Calculated properties

Task: estimate the HSE06 hybrid DFT result for InYNa₂O₄ (space group P2/m).
Answer: CBM effective mass 0.34 m0

Q: What does r2SCAN meta-GGA give for Li₂NaSbBr₆ (space group R3̄)?
A: The CBM effective mass is 0.94 m0.

Q: What does MGGAC give for NbKS₂ (space group P6̄m2) (remark: doubtful)?
A: The CBM effective mass is 0.50 m0.

Q: What does MS-PBEl give for GaScNa₂S₄ (space group I4̄)?
A: The CBM effective mass is 0.88 m0.

Q: What does DFT (PBEsol) give for Al5As2Sb3 (space group R3m)?
A: The CBM effective mass is 0.11 m0.

Task: estimate the rVV10 result for LaHAt₂ (space group P6₃/mmc) (remark: doubtful).
Answer: CBM effective mass 0.88 m0

Task: estimate the GLLB-SC result for Zn₃Cd₂HgTe₆ (space group P3m1).
Answer: CBM effective mass 0.06 m0

Task: estimate the r2SCAN meta-GGA result for ordered Zn₀.₅Hg₀.₅Se₀.₂₅Te₀.₇₅ (space group Pmm2).
Answer: CBM effective mass 0.04 m0

Task: estimate the DFT (PBEsol) result for La₄Se₃SF₄ (space group Fmm2).
Answer: CBM effective mass 0.35 m0

Q: What does r2SCAN meta-GGA give for Ba2Cu2HfSe4S (space group Cm)?
A: The CBM effective mass is 0.43 m0.

Q: What does r2SCAN meta-GGA give for Ca₂OS (space group R3̄m)?
A: The CBM effective mass is 0.49 m0.

Task: estimate the mBEEF result for Zr₃Sr₂BaO₉ (space group P4/mmm).
Answer: CBM effective mass 0.53 m0

Task: estimate the DFT (PBEsol) result for Mg₃BaSe₄ (space group P6₃/mmc) (remark: doubtful).
Answer: CBM effective mass 0.65 m0

Q: What does r2SCAN+D3(BJ) give for LaHTe₂ (space group P2₁/m)?
A: The CBM effective mass is 0.88 m0.

Task: estimate the SCAN+rVV10 result for K₂AsF₅ (space group I4mm).
Answer: CBM effective mass 1.15 m0

Task: estimate the DFT (PBEsol) result for ordered Sn₂.₅Si₀.₅N₄ (space group Pm).
Answer: CBM effective mass 0.16 m0

Task: estimate the r2SCAN meta-GGA result for Pb₅SrTe₆ (space group C2/m).
Answer: CBM effective mass 0.18 m0

Task: estimate the DFT (PBEsol) result for Zn2InAl3O8 (space group R-3m).
Answer: CBM effective mass 0.30 m0

Task: estimate the BEEF-vdW result for PbCd₂MgSSe₃ (space group Pm).
Answer: CBM effective mass 0.20 m0

Q: What does BLYP give for IrRbSe₂ (space group R3̄m)?
A: The CBM effective mass is 0.34 m0.

Q: What does mBJ give for Ca₃BPO₃ (space group P6₃/mmc) (remark: doubtful)?
A: The CBM effective mass is 1.24 m0.

Task: estimate the MS-B86bl result for CSbO₃ (space group R3̄m).
Answer: CBM effective mass 0.38 m0

Q: What does DFT (PBEsol) give for AlLuLa₂O₆ (space group R3̄) (remark: doubtful: two programs disagree under PBEsol)?
A: The CBM effective mass is 3.16 m0.

Task: estimate the HISS result for ordered In₀.₂Al₀.₈P₀.₂Sb₀.₈ (space group R3m).
Answer: CBM effective mass 0.17 m0

Task: estimate the DFT (PBEsol) result for La₄C₄SO₃ (space group Cm) (remark: doubtful).
Answer: CBM effective mass 1.85 m0

Task: estimate the revTPSS result for ordered AgCa₀.₅Sr₀.₅Cl₃ (space group R3).
Answer: CBM effective mass 0.43 m0

Q: What does mTASK give for CsTlO2 (space group R-3m)?
A: The CBM effective mass is 0.39 m0.

Task: estimate the r2SCAN meta-GGA result for Sn₂PtS₃Se₃ (space group P3m1).
Answer: CBM effective mass 0.41 m0

Q: What does optB86b-vdW give for Ag₃Cs₂H₅ (space group C2/m)?
A: The CBM effective mass is 0.90 m0.

Task: estimate the MS0 result for MoSnS₄ (space group R3m) (remark: doubtful: the gap is so narrow that the bands may be inverted).
Answer: CBM effective mass 0.52 m0

Task: estimate the mTASK result for GaAl5P3As3 (space group Pmm2).
Answer: CBM effective mass 0.31 m0

Q: What does AM05 give for HgKRbTe (space group F4̄3m)?
A: The CBM effective mass is 0.33 m0.